Simulation summary

crystal & symmetry & case & theory & result \\
\hline
Zn$_4$Se$_3$S & R3m, No. 160 & - & AMSET without the carriers' screening of phonons (r²SCAN's bands fitted to HSE06's, with spin-orbit coupling) & ratio of POP to total scattering rate for holes in the pristine crystal at T = 600 K 96 %; ratio of the maximum p-type power factor along the best axis to the worst-axis power factor at the same carrier concentration (AMSET, 600 K) 2.8; (S²σ)_max for hole doping along the highest-PF axis (AMSET, T = 600 K) 7.5 μW/(cm K²); electrical conductivity σ computed with AMSET for 10¹⁹ cm⁻³ hole doping at 600 K 19 S/cm; hole mobility at p = 10¹⁹ cm⁻³ and 600 K (AMSET) 12 cm²/(V s) \\
Ge$_2$SeS$_2$ & Cc, No. 9 & - & AMSET without the carriers' screening of phonons (r²SCAN's bands fitted to HSE06's, with spin-orbit coupling) & ratio of POP to total scattering rate for holes in the pristine crystal at T = 600 K 82 %; ratio of the maximum p-type power factor along the best axis to the worst-axis power factor at the same carrier concentration (AMSET, 600 K) 5.7; (S²σ)_max for hole doping along the highest-PF axis (AMSET, T = 600 K) 14.1 μW/(cm K²); electrical conductivity σ computed with AMSET for 10¹⁹ cm⁻³ hole doping at 600 K 6 S/cm; hole mobility at p = 10¹⁹ cm⁻³ and 600 K (AMSET) 4 cm²/(V s) \\
chalcopyrite BeSiAs2 & I-42d & - & AMSET without the carriers' screening of phonons (r²SCAN's bands fitted to HSE06's, with spin-orbit coupling) & ratio of POP to total scattering rate for holes in the pristine crystal at T = 600 K 79 %; ratio of the maximum p-type power factor along the best axis to the worst-axis power factor at the same carrier concentration (AMSET, 600 K) 1.0; (S²σ)_max for hole doping along the highest-PF axis (AMSET, T = 600 K) 44.8 μW/(cm K²); electrical conductivity σ computed with AMSET for 10¹⁹ cm⁻³ hole doping at 600 K 147 S/cm; hole mobility at p = 10¹⁹ cm⁻³ and 600 K (AMSET) 92 cm²/(V s) \\
ZrSr$_4$N$_4$ & P$\bar{1}$, No. 2 & - & AMSET without the carriers' screening of phonons (r²SCAN's bands fitted to HSE06's, with spin-orbit coupling) & ratio of POP to total scattering rate for holes in the pristine crystal at T = 600 K 96 %; ratio of the maximum p-type power factor along the best axis to the worst-axis power factor at the same carrier concentration (AMSET, 600 K) 4.2; (S²σ)_max for hole doping along the highest-PF axis (AMSET, T = 600 K) 3.0 μW/(cm K²); electrical conductivity σ computed with AMSET for 10¹⁹ cm⁻³ hole doping at 600 K 2 S/cm; hole mobility at p = 10¹⁹ cm⁻³ and 600 K (AMSET) 1 cm²/(V s) \\
InCdSbTe & R3m, No. 160 & - & AMSET without the carriers' screening of phonons (r²SCAN's bands fitted to HSE06's, with spin-orbit coupling) & ratio of POP to total scattering rate for holes in the pristine crystal at T = 600 K 89 %; ratio of the maximum p-type power factor along the best axis to the worst-axis power factor at the same carrier concentration (AMSET, 600 K) 1.5; (S²σ)_max for hole doping along the highest-PF axis (AMSET, T = 600 K) 19.6 μW/(cm K²); electrical conductivity σ computed with AMSET for 10¹⁹ cm⁻³ hole doping at 600 K 102 S/cm; hole mobility at p = 10¹⁹ cm⁻³ and 600 K (AMSET) 64 cm²/(V s) \\
copper zinc silicon selenide & Pmn2$_1$, No. 31 & - & AMSET without the carriers' screening of phonons (r²SCAN's bands fitted to HSE06's, with spin-orbit coupling) & ratio of POP to total scattering rate for holes in the pristine crystal at T = 600 K 96 %; ratio of the maximum p-type power factor along the best axis to the worst-axis power factor at the same carrier concentration (AMSET, 600 K) 3.3; (S²σ)_max for hole doping along the highest-PF axis (AMSET, T = 600 K) 15.4 μW/(cm K²); electrical conductivity σ computed with AMSET for 10¹⁹ cm⁻³ hole doping at 600 K 28 S/cm; hole mobility at p = 10¹⁹ cm⁻³ and 600 K (AMSET) 17 cm²/(V s) \\
hexagonal yttrium oxysulfide & P$\bar{3}$m1, No. 164 & - & AMSET without the carriers' screening of phonons (r²SCAN's bands fitted to HSE06's, with spin-orbit coupling) & ratio of POP to total scattering rate for holes in the pristine crystal at T = 600 K 89 %; ratio of the maximum p-type power factor along the best axis to the worst-axis power factor at the same carrier concentration (AMSET, 600 K) 16.2; (S²σ)_max for hole doping along the highest-PF axis (AMSET, T = 600 K) 7.9 μW/(cm K²); electrical conductivity σ computed with AMSET for 10¹⁹ cm⁻³ hole doping at 600 K 6 S/cm; hole mobility at p = 10¹⁹ cm⁻³ and 600 K (AMSET) 4 cm²/(V s) \\
anorpiment (arsenic trisulfide) & P$\bar{1}$, No. 2 & - & AMSET without the carriers' screening of phonons (r²SCAN's bands fitted to HSE06's, with spin-orbit coupling) & ratio of POP to total scattering rate for holes in the pristine crystal at T = 600 K 94 %; ratio of the maximum p-type power factor along the best axis to the worst-axis power factor at the same carrier concentration (AMSET, 600 K) 2.3; (S²σ)_max for hole doping along the highest-PF axis (AMSET, T = 600 K) 7.1 μW/(cm K²); electrical conductivity σ computed with AMSET for 10¹⁹ cm⁻³ hole doping at 600 K 11 S/cm; hole mobility at p = 10¹⁹ cm⁻³ and 600 K (AMSET) 7 cm²/(V s) \\
Sc$_2$YN$_3$ & P$\bar{3}$m1, No. 164 & - & AMSET without the carriers' screening of phonons (r²SCAN's bands fitted to HSE06's, with spin-orbit coupling) & ratio of POP to total scattering rate for holes in the pristine crystal at T = 600 K 99 %; ratio of the maximum p-type power factor along the best axis to the worst-axis power factor at the same carrier concentration (AMSET, 600 K) 1.1; (S²σ)_max for hole doping along the highest-PF axis (AMSET, T = 600 K) 14.0 μW/(cm K²); electrical conductivity σ computed with AMSET for 10¹⁹ cm⁻³ hole doping at 600 K 56 S/cm; hole mobility at p = 10¹⁹ cm⁻³ and 600 K (AMSET) 35 cm²/(V s) \\
paraelectric tin thiohypodiphosphate & - & - & AMSET without the carriers' screening of phonons (r²SCAN's bands fitted to HSE06's, with spin-orbit coupling) & ratio of POP to total scattering rate for holes in the pristine crystal at T = 600 K 96 %; ratio of the maximum p-type power factor along the best axis to the worst-axis power factor at the same carrier concentration (AMSET, 600 K) 3.3; (S²σ)_max for hole doping along the highest-PF axis (AMSET, T = 600 K) 6.8 μW/(cm K²); electrical conductivity σ computed with AMSET for 10¹⁹ cm⁻³ hole doping at 600 K 6 S/cm; hole mobility at p = 10¹⁹ cm⁻³ and 600 K (AMSET) 4 cm²/(V s) \\
inverse spinel zinc orthostannate & Imma, No. 74 & - & AMSET without the carriers' screening of phonons (r²SCAN's bands fitted to HSE06's, with spin-orbit coupling) & ratio of POP to total scattering rate for holes in the pristine crystal at T = 600 K 94 %; ratio of the maximum p-type power factor along the best axis to the worst-axis power factor at the same carrier concentration (AMSET, 600 K) 54.2; (S²σ)_max for hole doping along the highest-PF axis (AMSET, T = 600 K) 10.3 μW/(cm K²); electrical conductivity σ computed with AMSET for 10¹⁹ cm⁻³ hole doping at 600 K 2 S/cm; hole mobility at p = 10¹⁹ cm⁻³ and 600 K (AMSET) 1 cm²/(V s) \\
Ag2ZnGeTe4 & I-4 & temperature: 600, bands: hse06, carriers: holes, doping: 19 & AMSET without the carriers' screening of phonons (r²SCAN's bands fitted to HSE06's, with spin-orbit coupling) & ratio of POP to total scattering rate for holes in the pristine crystal at T = 600 K 87 %; 1/τ$_{POP}$ (holes, pure crystal, 600 K) 39.6 per ps; thermoelectric power from AMSET for 10¹⁹ holes/cm³ at 600 K 336 μV/K \\
Hg$_2$MgS$_3$ & Imm2, No. 44 & - & AMSET without the carriers' screening of phonons (r²SCAN's bands fitted to HSE06's, with spin-orbit coupling) & ratio of POP to total scattering rate for holes in the pristine crystal at T = 600 K 93 %; ratio of the maximum p-type power factor along the best axis to the worst-axis power factor at the same carrier concentration (AMSET, 600 K) 1.7; (S²σ)_max for hole doping along the highest-PF axis (AMSET, T = 600 K) 12.5 μW/(cm K²); electrical conductivity σ computed with AMSET for 10¹⁹ cm⁻³ hole doping at 600 K 8 S/cm; hole mobility at p = 10¹⁹ cm⁻³ and 600 K (AMSET) 5 cm²/(V s) \\
indium dibromide & Pnna, No. 52 & - & AMSET without the carriers' screening of phonons (r²SCAN's bands fitted to HSE06's, with spin-orbit coupling) & ratio of POP to total scattering rate for holes in the pristine crystal at T = 600 K 86 %; ratio of the maximum p-type power factor along the best axis to the worst-axis power factor at the same carrier concentration (AMSET, 600 K) 7.3; (S²σ)_max for hole doping along the highest-PF axis (AMSET, T = 600 K) 1.1 μW/(cm K²); electrical conductivity σ computed with AMSET for 10¹⁹ cm⁻³ hole doping at 600 K 1 S/cm; hole mobility at p = 10¹⁹ cm⁻³ and 600 K (AMSET) 0.0 cm²/(V s) \\
Cd2ZnS3 & Cc & - & AMSET without the carriers' screening of phonons (r²SCAN's bands fitted to HSE06's, with spin-orbit coupling) & ratio of POP to total scattering rate for holes in the pristine crystal at T = 600 K 92 %; ratio of the maximum p-type power factor along the best axis to the worst-axis power factor at the same carrier concentration (AMSET, 600 K) 1.1; (S²σ)_max for hole doping along the highest-PF axis (AMSET, T = 600 K) 15.2 μW/(cm K²); electrical conductivity σ computed with AMSET for 10¹⁹ cm⁻³ hole doping at 600 K 11 S/cm; hole mobility at p = 10¹⁹ cm⁻³ and 600 K (AMSET) 7 cm²/(V s) \\
diamond cubic Si & Fd-3m & temperature: 600, bands: hse06, carriers: holes, doping: 19 & AMSET without the carriers' screening of phonons (r²SCAN's bands fitted to HSE06's, with spin-orbit coupling) & ratio of POP to total scattering rate for holes in the pristine crystal at T = 600 K 0.00 %; 1/τ$_{POP}$ (holes, pure crystal, 600 K) 0 per ps; thermoelectric power from AMSET for 10¹⁹ holes/cm³ at 600 K 444 μV/K \\
defect chalcopyrite cadmium gallium selenide & - & - & AMSET without the carriers' screening of phonons (r²SCAN's bands fitted to HSE06's, with spin-orbit coupling) & ratio of POP to total scattering rate for holes in the pristine crystal at T = 600 K 95 %; ratio of the maximum p-type power factor along the best axis to the worst-axis power factor at the same carrier concentration (AMSET, 600 K) 1.4; (S²σ)_max for hole doping along the highest-PF axis (AMSET, T = 600 K) 11.2 μW/(cm K²); electrical conductivity σ computed with AMSET for 10¹⁹ cm⁻³ hole doping at 600 K 14 S/cm; hole mobility at p = 10¹⁹ cm⁻³ and 600 K (AMSET) 8 cm²/(V s) \\
Zn$_2$Cd$_2$Te$_3$Se & C2, No. 5 & - & AMSET without the carriers' screening of phonons (r²SCAN's bands fitted to HSE06's, with spin-orbit coupling) & ratio of POP to total scattering rate for holes in the pristine crystal at T = 600 K 95 %; ratio of the maximum p-type power factor along the best axis to the worst-axis power factor at the same carrier concentration (AMSET, 600 K) 1.0; (S²σ)_max for hole doping along the highest-PF axis (AMSET, T = 600 K) 11.6 μW/(cm K²); electrical conductivity σ computed with AMSET for 10¹⁹ cm⁻³ hole doping at 600 K 33 S/cm; hole mobility at p = 10¹⁹ cm⁻³ and 600 K (AMSET) 21 cm²/(V s) \\
Cs2RbAg3P2 & R-3m & - & AMSET without the carriers' screening of phonons (r²SCAN's bands fitted to HSE06's, with spin-orbit coupling) & ratio of POP to total scattering rate for holes in the pristine crystal at T = 600 K 98 %; ratio of the maximum p-type power factor along the best axis to the worst-axis power factor at the same carrier concentration (AMSET, 600 K) 1.4; (S²σ)_max for hole doping along the highest-PF axis (AMSET, T = 600 K) 3.8 μW/(cm K²); electrical conductivity σ computed with AMSET for 10¹⁹ cm⁻³ hole doping at 600 K 2 S/cm; hole mobility at p = 10¹⁹ cm⁻³ and 600 K (AMSET) 1 cm²/(V s) \\
aluminum tantalate & C2/m, No. 12 & - & AMSET without the carriers' screening of phonons (r²SCAN's bands fitted to HSE06's, with spin-orbit coupling) & ratio of POP to total scattering rate for holes in the pristine crystal at T = 600 K 97 %; ratio of the maximum p-type power factor along the best axis to the worst-axis power factor at the same carrier concentration (AMSET, 600 K) 2.1; (S²σ)_max for hole doping along the highest-PF axis (AMSET, T = 600 K) 3.7 μW/(cm K²); electrical conductivity σ computed with AMSET for 10¹⁹ cm⁻³ hole doping at 600 K 1 S/cm; hole mobility at p = 10¹⁹ cm⁻³ and 600 K (AMSET) 1 cm²/(V s) \\
In$_4$Ba$_3$O$_9$ & R32, No. 155 & - & AMSET without the carriers' screening of phonons (r²SCAN's bands fitted to HSE06's, with spin-orbit coupling) & ratio of POP to total scattering rate for holes in the pristine crystal at T = 600 K 97 %; ratio of the maximum p-type power factor along the best axis to the worst-axis power factor at the same carrier concentration (AMSET, 600 K) 4.8; (S²σ)_max for hole doping along the highest-PF axis (AMSET, T = 600 K) 4.4 μW/(cm K²); electrical conductivity σ computed with AMSET for 10¹⁹ cm⁻³ hole doping at 600 K 1 S/cm; hole mobility at p = 10¹⁹ cm⁻³ and 600 K (AMSET) 1 cm²/(V s) \\
Cu$_2$SiS$_3$ & Cmc2$_1$, No. 36 & - & AMSET without the carriers' screening of phonons (r²SCAN's bands fitted to HSE06's, with spin-orbit coupling) & ratio of POP to total scattering rate for holes in the pristine crystal at T = 600 K 95 %; ratio of the maximum p-type power factor along the best axis to the worst-axis power factor at the same carrier concentration (AMSET, 600 K) 3.4; (S²σ)_max for hole doping along the highest-PF axis (AMSET, T = 600 K) 21.7 μW/(cm K²); electrical conductivity σ computed with AMSET for 10¹⁹ cm⁻³ hole doping at 600 K 36 S/cm; hole mobility at p = 10¹⁹ cm⁻³ and 600 K (AMSET) 22 cm²/(V s) \\
GaZnLuO$_4$ & R3m, No. 160 & - & AMSET without the carriers' screening of phonons (r²SCAN's bands fitted to HSE06's, with spin-orbit coupling) & ratio of POP to total scattering rate for holes in the pristine crystal at T = 600 K 95 %; ratio of the maximum p-type power factor along the best axis to the worst-axis power factor at the same carrier concentration (AMSET, 600 K) 2.0; (S²σ)_max for hole doping along the highest-PF axis (AMSET, T = 600 K) 10.8 μW/(cm K²); electrical conductivity σ computed with AMSET for 10¹⁹ cm⁻³ hole doping at 600 K 2 S/cm; hole mobility at p = 10¹⁹ cm⁻³ and 600 K (AMSET) 1 cm²/(V s) \\
Sr$_3$Na$_2$P$_4$ & P2$_1$/c, No. 14 & - & AMSET without the carriers' screening of phonons (r²SCAN's bands fitted to HSE06's, with spin-orbit coupling) & ratio of POP to total scattering rate for holes in the pristine crystal at T = 600 K 91 %; ratio of the maximum p-type power factor along the best axis to the worst-axis power factor at the same carrier concentration (AMSET, 600 K) 19.3; (S²σ)_max for hole doping along the highest-PF axis (AMSET, T = 600 K) 4.1 μW/(cm K²); electrical conductivity σ computed with AMSET for 10¹⁹ cm⁻³ hole doping at 600 K 5 S/cm; hole mobility at p = 10¹⁹ cm⁻³ and 600 K (AMSET) 3 cm²/(V s) \\